Within optB88-vdW//rev-vdW-DF2, the reaction O2* → 2 O* on Ru(10-15) precovered with 0.6 cymene per nm² (1.69 nm² cell, cymene: p-cymene) (remark: the same calculation in rev-vdW-DF2 missed its lab check on clean surfaces' barriers; the search may have missed a lower arrangement of the layer) is found to have a reverse activation barrier from the separately adsorbed products of 3.59 eV.
Within DFT (r2SCAN), carbon substituted for silicon at the coherent interface between C54-phase TiSi2(001) and oxygen-terminated alpha-quartz SiO2(0001) (one solute atom per 0.59 nm², matched at 1:1 surface cells, rotated by 0.1°, SiO2 strained by -2.9% and -3.4%, with a the shortest axis and c the longest) (remark: not checked against measurements; an idealized interface, with no sites tried inside the SiO2; the host has moments that may be an artifact; the conductor would break within itself first; the fracture surfaces are metastable; the bare oxygen-rich face may have a lower form) is found to have a free-surface segregation energy from its most stable form, off the lattice sites beside an empty Si site, in bulk TiSi2 (negative if bound) (solute on the TiSi2 fracture surface) of -3.12 eV.
An O atom (neighbours Ga at 1.92 Å (which has 4 O), In at 2.21 Å (5 O), In at 2.32 Å (5 O), In at 2.48 Å (6 O); 3.15 Å from the defect) at an O vacancy holding one H (charge +1; as H on metal; the missing O was bonded to 2 In and 2 Ga; nearest metals Ga at 1.9 Å, In at 2.3 Å, Ga at 2.4 Å, In at 2.5 Å and Ga at 3.4 Å) in a-InGaO (In:Ga = 3:1) was studied in LAK on r2SCAN geometries (remark: such values missed their lab check; a learned potential made the glass; the structure isn't a minimum in HSE06; includes a lasting rearrangement of the glass), where its quadrupole coupling C_Q of ¹⁷O equals 2.66 MHz and its field-gradient asymmetry η equals 0.70.
cyclo[CH2CH2CH2CH2CH] adsorbed on Al/Cu-terminated η2-CuAl(001) (axes b < c < a) was studied in rev-vdW-DF2, where its shortest bond from adsorbate C to surface Al equals 2.02 Å and its longest C-C bond length within the adsorbate equals 1.55 Å.
Within transition-state theory on r2SCAN+rVV10, the reaction P-O + HBr → P-Br + H-O of one molecule with one P-O bond in phosphosilicate glass with one P to eight Si (modelled as Si32P4O74) (at one 1.58 Å bond picked for a low transition state and for a low product, with the attacked P bonded to 4 O, and the leaving O to 1 P and 1 Si at an angle of 143° to the bond) (remark: not checked against measurements; the glass is a bond-switching model; other bonds change too; may be several orders of magnitude too high; the highest of 2 saddles; a higher saddle may lie on the way; no tunnelling or back reaction) is found to have a log10 of the rate constant in s⁻¹ (once the molecule is beside the bond, 25 °C) of -8.6.
Within HISS, a Tc-for-Al substitution (Tc_{Al}) in AlN (total magnetic moment 0 μB for q = 0 and 1 μB for q = -1, metastable configuration at q = -1) (remark: from an extrapolated curve; such barriers missed their lab check, and real ones can be far lower) is found to have a classical capture barrier from the configuration-coordinate curves (electron capture at charge 0) of 0.38 eV.
Within r2SCAN+rVV10, the band of the O-H stretch of hydrogen-bonded OH bonded to two Al and Ru (the lower in wavenumber of 2 such; one mode per cell) at the reacting site after the step O-H* + Ru(EtCp)2 → O-Ru(EtCp)* + EtCpH on hydroxylated α-Al2O3(0001) (15.3 bridging OH/nm²) (cell area 1.4 nm²) (remark: the product may have lower forms) is found to have a mean length of the stretching bonds of 0.978 Å, a Cartesian force constant between the bond's two atoms (along the bond) of 41.9 eV/Å² and a hydrogen-bond length from H to O of 2.03 Å.
*CH3CH2I → *CH2CH2I + *H on PF3*-precovered Rh(111), 3.0 PF3* nm⁻² (surface cell area 1.01 nm²) was studied in RPBE//rev-vdW-DF2 (remark: any barrier to entering the layer is left out; further bonds break past the saddle), where its energy of the transition state relative to the gas-phase reactant equals 1.21 eV.
Within hybrid DFT (HSE06), Tc on the Ga site in beta-Ga2O3 (charge +1, spin 3/2, on the Ga site with 6 O at a mean 2.00 Å, about Cs symmetry, nucleus: Ga with 4 O at 1.82 to 1.86 Å, 3.38 Å from the atom with the most spin, mean of 2 alike, the lower in isotropic coupling's size of 2 such) is found to have a quadrupole coupling eQVzz/h of ⁶⁹Ga of -20.6 MHz, a field-gradient asymmetry η of 0.75, a net spin on the atom (in its Voronoi cell) of 0.004 electrons, a net s spin on the atom (in its PAW sphere) of 0.002 electrons, a net p spin on the atom (in its PAW sphere) of 0.003 electrons and a net d spin on the atom (in its PAW sphere) of 0.002 electrons.
Within DFT (r2SCAN), an O atom (bonded to 2 In and 2 Zn; 2.30 Å from the defect) at an O vacancy with one H 2.5 Å away (charge -1; as H on metal; the missing O was bonded to 2 In and 2 Zn; the metals nearest to the vacant site are In at 1.6 Å, In at 1.9 Å, In at 2.5 Å, Zn at 2.5 Å and Zn at 2.8 Å) in amorphous 5:1:6 indium-gallium-zinc oxide (remark: not checked against measurements; a learned potential made the glass; it may ionize in a larger cell; metals trap two of the electrons, and in HSE06 such forms are almost never as stable as charge +1; includes a lasting rearrangement of the glass; without the cell's charged background, about 0.2 eV higher per unit of positive charge; with the core hole its sign may differ) is found to have an initial-state O 1s binding-energy shift (relative to its element's mean in the defect-free film) of 0.10 eV and an initial-state O 1s binding-energy shift (relative to the same atom without the defect) of 0.24 eV.
Si on Ga's site with added H near the interface of Si3N4 on the polar faces of Al0.25Ga0.75N (3.2 Å into the Al0.25Ga0.75N from interface 1, the metal face, (0001), of Al0.25Ga0.75N against Si3N4) was studied in hybrid DFT (HSE06) (remark: one site in one model; the passivant doesn't stay bonded at the defect; not checked against measurements), where its binding energy (positive if bound) relative to a free H atom (Fermi level at the VBM of Al0.25Ga0.75N) equals 3.45 eV and its binding energy (positive if bound) relative to a free H atom (Fermi level at mid-gap of Al0.25Ga0.75N) equals 1.59 eV.
Within r2SCAN+rVV10, the reaction OH(surface) + 1/2 Cl2(g) → Cl(surface) + 1/2 O2(g) + 1/2 H2(g) on restructured, hydroxylated h-La2O3(0001) surface bearing OH, after OH-to-Cl exchange at 2.5 sites per nm² (1.20 nm² surface cell) (remark: not checked against measurements; a rebuilt layer, which a real surface needn't reach) is found to have a mean reaction energy (from zero up to this coverage) of 0.36 eV.
A Si-for-In substitution (Si_{In}) in CuAu-I ordered InGaAs2 (In and Ga in alternate (001) planes (the real alloy is mostly random), charge +1, D2d symmetry, local vibrational mode: the 2nd highest of 2, 2-fold degenerate) was studied in HSE06 at r2SCAN's lattice, where its harmonic wavenumber (64-site cell, one k-point) equals 360 cm-1.
Within HSE06+rVV10 on r2SCAN+rVV10 geometries, GaS monolayer, free-standing, with one top-side S point vacancy and one Cd atom (remark: the same calculation in r2SCAN+rVV10 missed its lab check) is found to have an energy relative to the free atom (at the transition state for passing through) of 1.77 eV and an energy relative to an adatom on the pristine sheet (at the transition state for passing through) of 1.94 eV.
Within RPBE//rev-vdW-DF2, the step in which adsorbed cyclo[C(CH2)CHCHCHCH] gives up H to the Al-terminated ZrAl3(110) surface of the D0_23 phase, leaving cyclo[C(CH2)CCHCHCH]* is found to have an activation barrier from the adsorbed reactant of 1.43 eV and an energy of the transition state relative to the gas-phase reactant of 0.44 eV.
Within LDA on r2SCAN+rVV10 geometries, a free-standing (100) film of 6 cation layers cut from polar orthorhombic (Pca21) Hf0.5Zr0.5O2 (polar axis c, Hf and Zr in alternate planes, 1×2 cell, bare, doped with 1 Y for Hf and 1 interstitial H per 51 Å² cell, dopants in the middle layers) (remark: not checked against measurements; the doped film is only metastable) is found to have a solution energy (taking up bixbyite Y2O3 and H2O and giving off monoclinic HfO2) of -0.055 eV per Y.
The reaction Y* + 3 F* + 3 CH4(g) → Y(CH3)3(g) + 3 HF(g) at the added Y atom (originally bonded to 6 F) on YF3(010) + 1 YF3 unit (1.66 nm² surface cell) was studied in rev-vdW-DF2//r2SCAN+rVV10 (remark: r2SCAN+rVV10 missed its lab check on which materials etch), where its overall reaction energy per atom removed equals 11.12 eV.
Within ωB97M-V/SMD//B3LYP-D4, the second TS of F⁻-induced Ge–O bond scission in aqueous Ge(OH)3-OGe(OH)3 (a molecular model of GeO2) (2 further explicit waters, etchant at 1 mol/L, associative path; at this point: Ge-O breaks) is found to have a Ge-O Wiberg bond order (bond to the leaving group) of 0.12, an intrinsic atomic orbital charge on the central Ge of 1.80 e and an intrinsic atomic orbital charge on the leaving O of -1.01 e.
A N-for-O substitution (N_{O}) in C-type Y2O3 (net magnetization 2 μB (q = +3), 1 μB (q = +2)) was studied in HISS + one-dimensional multiphonon theory with HSE06 coupling (remark: it has rearranged away from the named sites; one charge is never the lowest (negative U); the host also self-traps holes; the repulsion is overstated; such values missed their lab check badly, and real capture can be far faster), where its direct multiphonon capture cross-section at 300 K (hole capture at charge +2) equals 2.6e-22 cm².
a bilayer of BiTeCl (Cl-Bi-Te from the bottom) on BiTeCl (Te-Bi-Cl from the bottom) sliding from AbC AcB to AbC BaC stacking (anion positions in capital letters, lowest atomic plane first) was studied in optB86b-vdW (remark: not checked against measurements), where its lattice constant (fixed at the lone layer's) equals 4.236 Å, its change in the electrostatic potential step (vacuum above minus below) equals 88.3 mV, its switchable 2D polarization (half the magnitude of the change in the vertical dipole per area) equals 0.391 pC/m, its 2D elastic constant C11 of one layer equals 30.7 N/m and its 2D elastic constant C12 of one layer equals 7.8 N/m.
the loss of one Cl atom from adsorbed Zn(C2H5)Cl to the Co(0001) surface, leaving Zn(C2H5)* and Cl* was studied in r2SCAN+rVV10//rev-vdW-DF2 (remark: the same calculation in rev-vdW-DF2 missed its lab check; no saddle, as the path falls straight to the products; a reactant or product has no intact minimum), where its energy of the proposed path's top relative to the gas-phase reactant equals -1.30 eV.
Within DFT (PBEsol), the band of the symmetric Si-Cl stretch of Cl bonded to Si (mixed with the Si-Cl stretch of Cl bonded to Hf and Si; one mode per cell) at the reacting site after the step SiCl4 → SiCl3* + Cl* on m-HfO2(-111) surface without adsorbates (cell area 1.3 nm²) (remark: not checked against measurements; the product may have lower forms; rough, from few k-points) is found to have an infrared intensity (per cell, summed over both in-plane directions) of 220 km/mol.
Sb on Ta's site in amorphous Ta75Si25 (mean over sites) was studied in DFT (r2SCAN) (remark: not checked against measurements; a learned potential made the glass), where its substitution energy (against bulk Sb and bulk Ta) equals 1.45 eV.
The reaction Cl* + H* → HCl(g) (recombinative desorption) at neighbouring atoms of two dimers in one row (Si-Cl and Si-H) on otherwise clean 2×1-reconstructed Si(001) with one Sb atom at the closest like top site that shares no bond with the site (2.36 nm² surface cell) was studied in r2SCAN+rVV10 (remark: not checked against measurements), where its reaction energy (to the separated products) equals 2.87 eV.
IrAl3 in P63/mmc, #194 (Na3As structure, under uniaxial tensile stress along [2-1-10]) was studied in DFT (r2SCAN) (remark: past the first instability in r2SCAN), where its true tensile stress (at 5% tensile strain) equals 7.92 GPa, its true tensile stress (at 7.5% tensile strain) equals 12.2 GPa, its true tensile stress (at 10% tensile strain) equals 15.9 GPa, its true tensile stress (at 12.5% tensile strain) equals 18.9 GPa, its true tensile stress (at 15% tensile strain) equals 21.1 GPa and its true tensile stress (at 17.5% tensile strain) equals 22.3 GPa.
interfacial Ru in the Mo(110)/Ta-TaN(0001) coincidence interface (Ta-terminated TaN, WC structure type) (one impurity atom per 1.05 nm², near-coincidence match of 15:14 surface cells, in-plane rotation 0.4°, misfit accommodated by straining TaN 1.4% and -0.7%) was studied in DFT (r2SCAN) (remark: not checked against measurements; an idealized interface, with no sites tried inside the TaN; the host has moments that may be an artifact), where its free-surface segregation energy from a substitutional site in bulk Mo (negative if bound) (solute on the Mo fracture surface) equals -0.62 eV.
An Au-for-Ge substitution (Au_{Ge}) in zincblende GeSi in F-43m, #216 (ordered model, q = +1, n_def = 1×10²⁰ cm⁻³, without phonon-carrier scattering) was studied in PBEsol (partly with r2SCAN force constants) + T-matrix and Boltzmann transport (remark: the same calculation in r2SCAN missed its lab check on dopants that give free carriers; rough, as its electronic state depends on the k-points; the real, disordered material conducts heat much less well; the force constants are rough), where its mean phonon-defect scattering rate (0.5 THz) equals 0.96 ns⁻¹, its mean phonon-defect scattering rate (1 THz) equals 84 ns⁻¹, its mean phonon-defect scattering rate (1.5 THz) equals 140 ns⁻¹, its mean phonon-defect scattering rate (2 THz) equals 200 ns⁻¹, its mean phonon-defect scattering rate (3 THz) equals 110 ns⁻¹ and its mean phonon-defect scattering rate (4 THz) equals 83 ns⁻¹.
Ca adatom on free-standing 1L 1H-MoTe2 with one top-face Te atom exchanged for O (deposited from above, final relaxed position, 63 atoms in the periodic sheet) was studied in r2SCAN+rVV10, where its highest filled level relative to the vacuum (on the atom's side) equals -3.84 eV and its lowest empty level relative to the vacuum (on the atom's side) equals -3.41 eV.
Within DD-PBE0 on HSE06 geometries, an O monovacancy next to a B-for-Si substitution (V_{O}–B_{Si}) in hafnon (HfSiO4) (charge +2, spin 1/2, about Cs symmetry, nucleus: O with 1 B at 1.34 Å and 2 Hf at 2.19 to 2.31 Å, 2.39 Å from the atom with the most spin, mean of 2 alike) is found to have an isotropic ¹⁷O hyperfine coupling a of -4.80 MHz, an axial ¹⁷O hyperfine coupling b (A∥ = a + 2b) of -11.2 MHz, a quadrupole coupling eQVzz/h of ¹⁷O of -3.29 MHz and a net spin on the atom (in its Voronoi cell) of 0.061 electrons.
A Ga atom (bonded to 4 O at 1.81 to 1.87 Å) (the lower in coupling of 2 such) in amorphous 1:4:1 indium-gallium-zinc oxide (sample 5, generated by quenching, no defect introduced) was studied in r2SCAN with semicore states (remark: such values missed their lab check; a learned potential made the glass), where its quadrupole coupling C_Q of ⁷¹Ga equals -21.9 MHz.
Within LAK on r2SCAN geometries, a Zn atom (bonded to 4 O; 2.69 Å from the defect) at an O vacancy holding two H (charge +2; as one H on metal and a hydroxyl; the missing O was bonded to 2 Ga and 2 Zn; nearest metals Ga at 1.9 Å, Zn at 1.9 Å, Ga at 2.4 Å, Zn at 2.5 Å and Zn at 3.3 Å) in a-GaZnO (Ga:Zn = 2:1) (remark: such values missed their lab check; a learned potential made the glass) is found to have a quadrupole coupling C_Q of ⁶⁷Zn of 14.5 MHz.
Within PBEsol on r2SCAN geometries, an Al-for-Hf substitution (Al_{Hf}) in HfB2 in P6/mmm, #191 (remark: not checked against measurements; may not be converged with the cell's size) is found to have a solution energy (against bulk Al and bulk Hf) of 3.58 eV.